Calculations on tetragonal AgNa2Cl3 (I4/mmm, tetragonal) with HSE06 yield a calculated direct gap Eg^dir of 5.30 eV.
With r2SCAN, we obtain for Ca3Ni5O12 (R3) a volume of 11 Å³ per atom.
With rev-vdW-DF2, we obtain for trigonal GeO2 (P-31m, trigonal) a crystal density of 3.48 g cm⁻³ and an E_hull (compound itself excluded from the hull) of 152 meV per atom. Experiment gives GeO2 (tetragonal, P42/mnm) a density of 6.239 g/cm³ (298 K).
With PBE, we obtain for cubic MnLiN (F-43m, cubic) a formation enthalpy of -0.2 eV per atom.
With r²SCAN+rVV10, we obtain for Ac2CuSnO6 (P21/c) a volume of 13 Å³ per atom.
Calculations on monoclinic Sn4RbCs3 (Cc, monoclinic) with HSE06 yield a calculated E_gap of 1.5 eV.
With PBE, we obtain for cubic OsCr2 (Fd-3m, cubic) a crystal density of 13.18 g cm⁻³, an E_hull (compound itself excluded from the hull) of 22 meV per atom, a cohesion energy of 5.53 eV per atom and a density of states at the Fermi energy of 0.79 per eV per atom.
With r2SCAN, we obtain for Ta3VC4 (I4/mmm) a calculated E_gap of 0.0 eV.